Compound & Case & Theory & Remark & Log10 of the rate constant of the reaction from the adsorbed state in s⁻¹ (250 °C) \\
\hline
α-cristobalite SiO2(101) at a coverage of 4.9 Cl nm⁻² & reaction RuO4 → RuO4 (which only trades O with the surface, and is left with no bond to it), supercell area 1.63 nm², p_gas = 10 Pa & transition-state theory on HSE06-D3(BJ)//r2SCAN+rVV10 & r2SCAN+rVV10 missed its lab check on sticking probabilities; its electronic state is in doubt; with estimated vibrations & -16.6 \\
amorphous HfO2 with 6.7 OH per nm² & reaction O-H* + Hf(NMe2)4 → O-Hf(NMe2)3* + HNMe2 (Hf(NMe2)4 = tetrakis(dimethylamido)hafnium) at a full inhibitor layer of octylphosphonic acid (bound by OctPO3H2 + OH* → PC8H17O3* + H* + H2O; 5.0 per nm²), 1.19 nm² cell, gas at 10 Pa & transition-state theory on optB88-vdW//r2SCAN+rVV10 & not checked against measurements; from a constrained structure, not a true saddle; one patch of a glass that a learned potential made; the reference layer relaxed to a lower form; with estimated vibrations & -147.2 \\
W (110), bare & reaction [C4H9S]* + Mo(C6H6)2 → [C4H9S]Mo(C6H6)* + C6H6 at a full inhibitor layer of butanethiol (bound by BuSH → C4H9S* + ½ H2; 6.1 per nm²), less one molecule per cell,, supercell area 1.48 nm², p_gas = 10 Pa & transition-state theory on rev-vdW-DF2//r2SCAN+rVV10 & not checked against measurements; from a constrained structure, not a true saddle; the reference layer relaxed to a lower form; the top is only an upper limit; the top may be a constrained point on the way into the layer; with estimated vibrations & -23.0 \\
bare Ru(0001) & reaction Ru(acac)2(CO)2 → Ru(acac)(CO)2* + acac* (Ru(acac)2(CO)2 = bis(acetylacetonato)dicarbonylruthenium) at a full inhibitor layer of butanethiol (bound by BuSH → C4H9S* + ½ H2; 5.7 per nm²), 1.57 nm² cell, gas at 10 Pa & transition-state theory on rev-vdW-DF2//r2SCAN+rVV10 & not checked against measurements; a structure isn't fully relaxed; a surface atom is drawn up, over an unknown barrier; from a constrained structure, not a true saddle; with estimated vibrations & -65.4 \\